DFT results

| Crystal | Space group | System | Method | Remark | Result |
|---|---|---|---|---|---|
| antiferrodistortive SrTiO3 | - | Mg-for-Ti substitution, M_tot = 1 μ_B at q = -1, M_tot = 0 μ_B at q = -2 | HSE06 | one charge is never the lowest (negative U); depends on the cell's size; may include a distortion of the host itself; such energies were too low in their lab check | E_em for electron capture at q = -1 (vertical, if radiative) 1.66 eV; vertical photoionisation energy for hole release from charge state -1 1.70 eV |
| zinc blende GaP | F-43m, cubic | Mo-for-Ga substitution, M_tot = 1 μ_B at q = 0, M_tot = 0 μ_B at q = -1 | DD-r2SCAN | such values missed their lab check | E_em for electron capture at q = 0 (vertical, if radiative) 0.79 eV; vertical optical transition energy for electron ionization at q = -1 0.96 eV; photon energy of vertical emission on hole capture at charge -1, if radiative 1.40 eV; vertical photoionisation energy for hole release from charge state 0 1.57 eV |
| diamond cubic Si | - | S at a substitutional site neighboring Pt at a substitutional site, M_tot = 0 μ_B at q = +2, M_tot = 1 μ_B at q = +1 | HSE06 | such energies were too low in their lab check | E_em for electron capture at q = +2 (vertical, if radiative) 0.73 eV; vertical optical transition energy for electron ionization at q = +1 0.98 eV; photon energy of vertical emission on hole capture at charge +1, if radiative 0.16 eV; vertical photoionisation energy for hole release from charge state +2 0.41 eV |
| rutile SnO2 | - | Os-for-Sn substitution, total spin moment of 0 μB in the +2 charge state and 1 μB in the +1 charge state, with a metastable structure in the +1 charge state | HISS | a lower electronic state was found; such values missed their lab check | E_em for electron capture at q = +2 (vertical, if radiative) 1.65 eV; vertical optical transition energy for electron ionization at q = +1 3.55 eV; photon energy of vertical emission on hole capture at charge +1, if radiative 0.50 eV; vertical photoionisation energy for hole release from charge state +2 2.40 eV |
| baddeleyite-type HfO2 | - | O vacancy neighboring a W-for-Hf substitution, 3-fold Hf-coordinated O site, mean distance 2.08 Å, total magnetic moment 3 μB for q = -1 and 2 μB for q = -2 | HISS | the spin is unsure; the host also self-traps holes; such values missed their lab check | photon energy of vertical emission on hole capture at charge -2, if radiative 4.61 eV |
| α-Al2O3 | - | C-for-O substitution, total spin moment of 1 μB in the -1 charge state and 0 μB in the -2 charge state, with a metastable structure in the -2 charge state | r²SCAN | such energies were too low in their lab check | E_em for electron capture at q = -1 (vertical, if radiative) 0.98 eV; vertical optical transition energy for electron ionization at q = -2 3.58 eV; photon energy of vertical emission on hole capture at charge -2, if radiative 3.57 eV; vertical photoionisation energy for hole release from charge state -1 6.18 eV |
| diamond-cubic Ge | - | O interstitial defect neighboring a monovacancy, M_tot = 1 μ_B at q = -1, M_tot = 0 μ_B at q = -2 | HISS | such values missed their lab check | E_em for electron capture at q = -1 (vertical, if radiative) 0.14 eV; vertical optical transition energy for electron ionization at q = -2 0.43 eV; photon energy of vertical emission on hole capture at charge -2, if radiative 0.63 eV; vertical photoionisation energy for hole release from charge state -1 0.92 eV |
| wurtzite GaN | - | F interstitial defect neighboring a Fe-for-Ga substitution, total spin moment of 3 μB in the +1 charge state and 4 μB in the 0 charge state, with a metastable structure in the +1 charge state | DD-r2SCAN | the same atoms are lower as another defect; the pair isn't bound at some charges; such values missed their lab check | E_em for electron capture at q = +1 (vertical, if radiative) 3.02 eV; vertical photoionisation energy for hole release from charge state +1 0.67 eV |
| BN | F-43m, cubic | Ni-for-B substitution, M_tot = 3 μ_B at q = 0, M_tot = 2 μ_B at q = -1 | r²SCAN | such energies were too low in their lab check | E_em for electron capture at q = 0 (vertical, if radiative) 2.13 eV; vertical optical transition energy for electron ionization at q = -1 3.00 eV; photon energy of vertical emission on hole capture at charge -1, if radiative 2.00 eV; vertical photoionisation energy for hole release from charge state 0 2.86 eV |
| anatase (TiO2) | - | Ti vacancy, total spin moment of 1 μB in the -1 charge state and 0 μB in the -2 charge state, with a metastable structure in the -2 charge state | DD-r2SCAN | one charge is never the lowest (negative U); the host also self-traps holes; such values missed their lab check | photon energy of vertical emission on hole capture at charge -2, if radiative 0.92 eV |
| HfZrO4 | Pc, monoclinic | Si-for-Hf substitution, total spin moment of 0 μB in the 0 charge state and 1 μB in the -1 charge state, with a metastable structure in the 0 charge state | HSE06 | the host also self-traps holes; such energies were too low in their lab check | photon energy of vertical emission on hole capture at charge -1, if radiative 2.74 eV |
| cubic Y2O3 | - | N-for-O substitution, total spin moment of 1 μB in the +4 charge state and 2 μB in the +3 charge state, with a metastable structure in the +3 charge state | HISS | it has rearranged away from the named sites; one charge is never the lowest (negative U); a lower electronic state was found; such values missed their lab check | E_em for electron capture at q = +4 (vertical, if radiative) 1.84 eV; vertical optical transition energy for electron ionization at q = +3 4.11 eV |
| beta-Ga2O3 | C2/m | Na on Ga's site, on the Ga site with 6 O neighbours at a mean 2.00 Å, net spin 1 μB at charge +1 and 0 μB at charge 0 | DD-r2SCAN | the host also self-traps holes; such values missed their lab check | photon energy of vertical emission on hole capture at charge 0, if radiative 0.43 eV; vertical photoionisation energy for hole release from charge state +1 3.16 eV |
| periclase (MgO) | - | Tc-for-Mg substitution, M_tot = 2 μ_B at q = +3, M_tot = 3 μ_B at q = +2 | r²SCAN | one charge would lose its carrier to a band; such energies were too low in their lab check | E_em for electron capture at q = +3 (vertical, if radiative) 5.06 eV; vertical photoionisation energy for hole release from charge state +3 0.63 eV |
| beta-Si3N4 | - | Ti-for-Si substitution neighboring a Mg-for-Si substitution, M_tot = 0 μ_B at q = -2, M_tot = 1 μ_B at q = -3 | HISS | the pair isn't bound at some charges; such values missed their lab check | E_em for electron capture at q = -2 (vertical, if radiative) 0.58 eV; vertical optical transition energy for electron ionization at q = -3 2.21 eV; photon energy of vertical emission on hole capture at charge -3, if radiative 4.41 eV; vertical photoionisation energy for hole release from charge state -2 6.04 eV |
| baddeleyite (ZrO2) | - | Sr-for-Zr substitution, M_tot = 1 μ_B at q = -1, M_tot = 0 μ_B at q = -2 | HSE06 | one charge is never the lowest (negative U); such energies were too low in their lab check | E_em for electron capture at q = -1 (vertical, if radiative) 2.54 eV |
| w-AlN | - | Al vacancy neighboring a Mg-for-Al substitution, M_tot = 2 μ_B at q = -2, M_tot = 1 μ_B at q = -3 | HISS | the pair isn't bound at some charges; such values missed their lab check | E_em for electron capture at q = -2 (vertical, if radiative) 2.30 eV; vertical optical transition energy for electron ionization at q = -3 4.10 eV; photon energy of vertical emission on hole capture at charge -3, if radiative 2.52 eV; vertical photoionisation energy for hole release from charge state -2 4.31 eV |
| C | Fd-3m | S on C's site, net spin 0 μB at charge 0 and 1 μB at charge -1 | DD-r2SCAN | a lower electronic state was found; such values missed their lab check | E_em for electron capture at q = 0 (vertical, if radiative) 0.07 eV; vertical optical transition energy for electron ionization at q = -1 0.53 eV; photon energy of vertical emission on hole capture at charge -1, if radiative 5.05 eV; vertical photoionisation energy for hole release from charge state 0 5.51 eV |
| A-La2O3 | - | Ni-for-La substitution, M_tot = 6 μ_B at q = +3, M_tot = 5 μ_B at q = +2 | HISS | the same atoms are lower as another defect; the spin is unsure; such values missed their lab check | E_em for electron capture at q = +3 (vertical, if radiative) 3.65 eV |
| ZrSiO4 | I41/amd | vacancy of Si, net spin 1 μB at charge -1 and 0 μB at charge -2, in a metastable form at charge -2 | DD-r2SCAN | one charge is never the lowest (negative U); such values missed their lab check | E_em for electron capture at q = -1 (vertical, if radiative) 1.38 eV; vertical optical transition energy for electron ionization at q = -2 5.52 eV; photon energy of vertical emission on hole capture at charge -2, if radiative 2.16 eV; vertical photoionisation energy for hole release from charge state -1 6.30 eV |